Computed values

GaAlSnO5 [#8] by hybrid DFT (HSE06) → calculated smallest direct band-gap energy E_g,dir 4.54 eV, calculated energy gap including spin-orbit interaction 4.30 eV